Computed values

Q: What does r²SCAN on r²SCAN+rVV10 geometries give for a surface Ga atom (bonded to 3 O, and to N of the adsorbate; 0.1 Å above the adsorbate-free surface's top heavy atom) beside reacted SiH(NMe2)3 (split into C4H12N2Si (on Ga and O), H (on Ga) and C2H6N (on Ga)) on bare β-Ga2O3 (010) surface (surface coverage 0.73 nm⁻²) (remark: the surface is metastable, as it has a lower form; other products may be lower)?
A: The Ga Bader charge (ground state) is 1.84 e and the atoms-in-molecules (AIM) charge on Ga with the core vacancy present and its charge counted is 2.21 e.

Task: estimate the r²SCAN ΔSCF result for an In atom (neighbours O at 2.12, 2.15, 2.15 and 2.30 Å; H at 1.82 Å; nearest metal Zn at 3.04 Å; 1.82 Å from the defect) at interstitial H (charge -1; as H on metal; nearest metals In at 1.8 Å, Ga at 1.9 Å, In at 2.5 Å, Zn at 2.6 Å and In at 3.2 Å) in amorphous In-Ga-Zn oxide (In:Ga:Zn = 2:3:1) (remark: not checked against measurements; a learned potential made the glass; usually not the lowest form at this charge; without the cell's charged background, about 0.2 eV higher per unit of positive charge).
Answer: In 3d core-level binding energy shift relative to the In average in the defect-free film 0.59 eV

Q: What does r²SCAN on r²SCAN+rVV10 geometries give for a C atom (in C11H19O2; bonded to 3 H and C; one of 6 alike) of reacted 2,2,6,6-tetramethyl-3,5-heptanedione (enol) (split into C11H19O2 (on Cu) and H (on O)) on clean Cu2O(111) slab (surface coverage 0.81 nm⁻²) (remark: another termination may be more stable; the surface is metastable, as it has a lower form; includes a rearrangement of the slab; other products may be lower)?
A: The C Bader charge (ground state) is -0.03 e, the atoms-in-molecules (AIM) charge on C with the core vacancy present and its charge counted is -1.12 e, the gain in QTAIM electron population of the adsorbate due to the core hole (exaggerates the charge transfer) is 0.14 and the max–min spread in initial-state C 1s chemical shifts among like atoms is 0.26 eV.

Q: What does optB86b-vdW give for a bilayer of GaSe-type Ga2SeTe (Te-Ga-Ga-Se from the bottom) on SnSe2 in AbC BaaB stacking (anion positions in capital letters, lowest plane first, strained to remove the lattice mismatch) (remark: not checked against measurements; rough, as the gap is nearly or fully closed; sensitive to the choice of valence shells)?
A: The energy relative to AbC AccA stacking is 16.58 meV per unit cell and the interlayer distance between facing atomic planes is 3.234 Å.

Q: What does r²SCAN on HSE06 geometries give for the F_O-F_O associate in C-type yttria (charge -1, spin 1/2, about C1 symmetry, nucleus: O with 4 Y at 2.22 to 2.29 Å, 4.06 Å from the atom with the most spin) (remark: in a test radical the isotropic part was over 25% off the all-electron value)?
A: The isotropic ¹⁷O hyperfine constant A_iso is -14.5 MHz and the ¹⁷O anisotropic HFCC A_aniso (A∥ = A_iso + 2A_aniso) is -3.52 MHz.

Task: estimate the HISS result for Al on Zr's site next to interstitial H in HfZrO4 in Pc (net spin 1 μB at charge -1 and 0 μB at charge -2, in a metastable form at charge -2) (remark: one charge is never the lowest (negative U); such barriers missed their lab check, and real ones can be far lower).
Answer: classical thermal barrier for electron capture from the 1D configuration-coordinate model, starting charge state -1 0.21 eV

Q: What does TASK give for N-vacancy defect near the interface between Al2O3 and Al0.25Ga0.75N(0001) (interface 1 (Al2O3 on Ga-polar Al0.25Ga0.75N(0001)), 1.5 Å into the Al0.25Ga0.75N) (remark: one site in one model; the defect moves or rebonds away from this site; the same calculation in HSE06 missed its lab check)?
A: The (+1/-1) charge transition level above the VBM of Al0.25Ga0.75N is 3.41 eV.

Q: What does HSE06 on r²SCAN geometries give for an extra Ir atom in organosilicate low-k glass (SiCOH) with one methyl group bonded to each Si (charge state +1, averaged over cells) (remark: not checked against measurements; the glass is a bond-switching model; a saddle is unconfirmed; a lower path may be missing)?
A: The ΔE‡ for 10 Å migration from the lowest-energy site is 2.64 eV.

Task: estimate the r²SCAN ΔSCF on r²SCAN+rVV10 geometries result for a Cl atom (in AlCl2; bonded to Al; one of 2 alike) of reacted AlMeCl2 (split into AlCl2 (on Co) and CH3 (on Si)) on bare CoSi2(111), ending in a Si-Co-Si trilayer (coverage 0.91 per nm²) (remark: its lab check passed, but had no case like this; other products may be lower).
Answer: Cl 2p3/2 binding energy (referenced to the Fermi level, calibrated to one measured line) 198.24 eV

Q: What does optB88-vdW//rev-vdW-DF2 give for the reaction CCHCHCHCHC* → CCHCHCCHC* + H* on Al/Ru-terminated RuAl(110) (remark: the same calculation in rev-vdW-DF2 missed its lab check)?
A: The activation energy (Ea) relative to the adsorbed reactant state is 0.69 eV.

Q: What does PBE0-D3(BJ)//ωB97X-D3(BJ) give for the gas-phase dissociation TaCl4(NiPr2) → TaCl4 + NiPr2 (remark: not checked against measurements)?
A: The BDE at 0 K is 3.22 eV.

Task: estimate the hybrid DFT (HSE06) result for the Zn_Al-Zr_Al associate in corundum (aluminum oxide) (charge +1, spin 1/2, about C1 symmetry, nucleus: Al with 6 O at 1.85 to 2.02 Å, 2.02 Å from the atom with the most spin) (remark: the isotropic part lacks core polarization).
Answer: smallest-magnitude principal component of A(²⁷Al) -7.47 MHz, principal ²⁷Al hyperfine coupling of second-largest magnitude -9.68 MHz and largest-magnitude principal value of the ²⁷Al hyperfine tensor -10.0 MHz

Q: What does DFT (r2SCAN) give for F on N's site at the threading screw (c-type) dislocation in GaN in P63mc (Burgers vector [0001], line along [0001], lowest core structure found, one defect per 10.4 Å of line)?
A: The dNN(F) at the dislocation core, q = +2 is 1.93 Å, the q_Löwdin(F) at the dislocation core, defect charge q = +2 is -0.40 e, the core-centre distance of the minimum-energy site, charge +2 is 1.9 Å and the excess Voronoi volume of its most stable site in the clean dislocation core, for charge state +2 is 7.3 %.

Q: What does PBEsol on r²SCAN geometries give for Mn migration by the vacancy mechanism in OsAl in Pm-3m (on Al's site, paired with a vacancy of Al, rich limits set by the pure elements or spontaneous vacancies, ignoring other compounds) (remark: the same calculation in r2SCAN missed its lab check; diffusion in real samples may be far faster)?
A: The Ea for diffusion, equilibrium cv, Os-rich is 7.15 eV and the Ea for diffusion, equilibrium cv, Al-rich is 7.85 eV.

Q: What does G0W0@ωB97X-D3(BJ)//ωB97X-D3(BJ) give for gaseous AlH2(SH) (name: dihydrido(sulfanyl)aluminium)?
A: The binding energy of occupied level 1 counted down from the HOMO, degenerate levels counted once is 10.3 eV.

Q: What does transition-state theory with Eckart tunneling on CCSD(T)//ωB97X-D3(BJ) give for the gas-phase proton-transfer reaction SiH2(CH3)2 + H2 → SiH3CH3 + CH4 (remark: the same calculation in ωB97M-V missed its lab check on rates)?
A: The log10 of the high-pressure-limit rate constant (cm³ molecule⁻¹ s⁻¹) at 100 °C is -54.0, the log10 of the high-pressure-limit rate constant (cm³ molecule⁻¹ s⁻¹) at 200 °C is -45.4, the log10 of the high-pressure-limit rate constant (cm³ molecule⁻¹ s⁻¹) at 300 °C is -39.6 and the log10 of the high-pressure-limit rate constant (cm³ molecule⁻¹ s⁻¹) at 400 °C is -35.5.

Task: estimate the r²SCAN on r²SCAN+rVV10 geometries result for a surface O atom (bonded to Zn, and to Si of the adsorbate; accepting an H bond from O; 0.6 Å above the adsorbate-free surface's top heavy atom) beside reacted SiH2I2 (split into SiH2 (on O) and 2 × I (on Zn)) on hydroxyl-covered wurtzite-type ZnO(0001) bearing 5.6 bridge-bonded OH groups per square nanometer (surface coverage 0.92 nm⁻²) (remark: the slab has an unscreened polarization field; other products may be lower).
Answer: O Bader charge (ground state) -1.51 e and atoms-in-molecules (AIM) charge on O with the core vacancy present and its charge counted -0.87 e

Task: estimate the G0W0@ωB97X-D3(BJ)//ωB97X-D3(BJ) result for gaseous RuBr2(CO)4 (name: dibromotetracarbonylruthenium) (remark: not checked against measurements).
Answer: binding energy of occupied level 7 counted down from the HOMO, degenerate levels counted once 11.7 eV, binding energy of occupied level 8 counted down from the HOMO, degenerate levels counted once 11.8 eV, binding energy of occupied level 9 counted down from the HOMO, degenerate levels counted once 15.7 eV, binding energy of occupied level 10 counted down from the HOMO, degenerate levels counted once 17.1 eV, binding energy of occupied level 11 counted down from the HOMO, degenerate levels counted once 17.5 eV and binding energy of occupied level 12 counted down from the HOMO, degenerate levels counted once 17.8 eV

Task: estimate the RPBE at r²SCAN's lattice result for the N_O-N_O associate in rutile germania in P42/mnm (C1-symmetric defect with net charge -1).
Answer: average N–Ge bond length (3 bonds) for the defect N atom closer to its nearest Ge 1.860 Å and average N–Ge bond length (3 bonds) for the defect N atom farther from its nearest Ge 1.862 Å

Task: estimate the rev-vdW-DF2//r²SCAN+rVV10 result for the removal of one surface atom as LaBr3(g) on initially bare hexagonal La2O3(0001), after adsorbing 5.8 HBr per nm² (1.20 nm² cell) (remark: not checked against measurements; a rebuilt layer, which a real surface needn't reach; an upper bound).
Answer: lowest removal energy found among the sites, with any ligands supplied by the surface 5.48 eV

Q: What does hybrid DFT (HSE06) give for Ta_Hf in polar orthorhombic hafnia in Pca21 (charge 0, spin 1/2, about C1 symmetry, nucleus: O with 3 Hf at 2.03 to 2.14 Å, 3.47 Å from the atom with the most spin) (remark: the electron may be partly the host's own)?
A: The p-orbital spin population in the atom's PAW sphere is 0.003 electrons.

Q: What does harmonic transition-state theory on optB88-vdW//rev-vdW-DF2 give for bromine transfer to the surface (MoBr3* → MoBr2* + Br*) on Si-terminated Mo3Si(110) with an initial Si adatom density of 17.7 nm⁻² (A = 1.35 nm²) (remark: the same calculation in rev-vdW-DF2 missed its lab check on clean surfaces' barriers; the surface itself rearranges; an adsorbed state may be short-lived; the search may have missed a lower arrangement of the layer)?
A: The log10 kf(200 °C) in s⁻¹ is 10.7, the log10 kf(300 °C) in s⁻¹ is 11.0 and the log10 kf(400 °C) in s⁻¹ is 11.2.

Task: estimate the LC-ωPBE-D3(BJ)/SMD//B3LYP-D4 result for water attack on cluster-modeled TiO2 (TiF3-OTi(OH)3) with Ti-O bond rupture in aqueous solution (hydrolysis in pure water, 3 additional explicit water molecules) (remark: this method missed its lab check; the change with temperature is unreliable; the metal has fewer neighbors than in many solids, so may react far more easily than its film; the metal may hold too few waters; ωB97M-V's barriers on metals are below measured ones; forms with a further bridge, which can be much lower, were left out).
Answer: log10(k_Eyring/s⁻¹) per bond at 80 °C in pure water 5.7 and log10(k_Eyring/s⁻¹) per bond at 160 °C in pure water 7.0

Q: What does r²SCAN on HSE06 geometries give for the B_Al-Vac_Al associate in aluminum nitride (AlN) (charge -1, spin 1, about C1 symmetry, nucleus: Al with 4 N at 1.87 to 1.93 Å, 4.55 Å from the atom with the most spin)?
A: The e²qQ/h of ²⁷Al is 5.92 MHz and the spin density integrated over the atom's Voronoi cell is -0.005 electrons.

Task: estimate the rev-vdW-DF2 result for the SiH3Cl* → SiH2Cl* + H* step on NiSi(111) with Ni/Si termination and a dmap precoverage of 1.9 nm⁻² (1.54 nm² cell, dmap: 1-dimethylamino-2-propoxide) (remark: this method missed its lab check on clean surfaces' barriers; the layer rearranges into a lower form than its reference; the layer has a lower arrangement that the search missed).
Answer: reverse activation energy relative to the separately adsorbed products 1.05 eV

Task: estimate the HSE06+D3(BJ) result for an O vacancy near the interface of amorphous Al2O3 on monolayer WSe2 (2.1 Å into the amorphous Al2O3 from interface 1, at a site bonded to 3 Al) (remark: one site in one model; a metastable level; this method missed its lab check).
Answer: thermodynamic charge transition level ε(+1/0) relative to the valence band maximum of monolayer WSe2 1.26 eV, depth of the (+1/0) trap level below the conduction band edge of monolayer WSe2 0.49 eV, E(+1/0) − EV, with EV of amorphous Al2O3 3.64 eV and depth of the (+1/0) defect level below the conduction band edge of amorphous Al2O3 1.79 eV

Q: What does RPBE on r²SCAN geometries give for interstitial Au in amorphous Ta4N5 (largest-void insertion with ionic relaxation, mean of the per-site values) (remark: the same calculation in r2SCAN missed its lab check; a learned potential made the glass; single hops understate the barrier to diffusion)?
A: The min Em (single hop) is 2.16 eV.

Task: estimate the rev-vdW-DF2 result for the reaction CH3C(CH2)CH2* → tmm* + H* on Hf/N-terminated HfN(100) (tmm: trimethylenemethane) (remark: not checked against measurements).
Answer: energy change of the surface reaction, each species adsorbed on its own -0.09 eV

Task: estimate the optB86b-vdW on r²SCAN geometries result for Rh migration by the vacancy mechanism in Ni2Al3 in P-3m1 (on Ni's site, paired with a vacancy of Ni) (remark: the same calculation in r2SCAN missed its lab check).
Answer: Q at fixed vacancy concentration 2.56 eV

Q: What does DFT-PBEsol give for Mg segregant at the N-terminated Ru(0001)/TiN(111) coincidence interface (1.01 nm² of interface per solute atom, surface cell ratio 16:13, relative rotation 13.9°, residual TiN strain 0.3% / 0.3%) (remark: the same calculation in r2SCAN missed its lab check; an idealized interface, with no sites tried inside the TiN)?
A: The Rice-Wang ΔW_sep per solute, solute retained on the cleaved TiN surface (< 0 embrittling) is -1.49 eV.

Task: estimate the r²SCAN with HSE06 band edges result for Pd_i in silicon carbodiimide nitride (Si2CN4) in Aea2 (remark: a lower state may be missing).
Answer: zero-phonon line energy E_ZPL for capture of an electron by the defect with charge +1 3.48 eV, Franck-Condon shift dFC for capture of an electron by a center of charge +1 1.30 eV, average vibrational quantum for electron capture by a centre of charge +1 65 meV, classical barrier for nonradiative electron capture in the +1 charge state 0.91 eV and luminescence band width at 300 K for capture of an electron by the defect with charge +1 0.74 eV

Q: What does PBE0-D3(BJ)/SMD//B3LYP-D4 give for the cleavage of the Ta–O bond by aqueous F⁻ in the TaO(OH)2-OTaO(OH)2 cluster model of Ta2O5 (pathway with the entering group first bound to the metal, at 1 M etchant with 2 more explicit waters) (remark: this method missed its lab check; in ωB97M-V/SMD it lies below a neighboring minimum, so is no barrier from that side; includes the metal's uptake of water; the metal may hold too few waters; forms with a further bridge, which can be much lower, were left out)?
A: The Gibbs energy of the Ta–O cleavage transition state (TS2) at 25 °C measured from the reactants at infinite separation is -39.8 kJ/mol.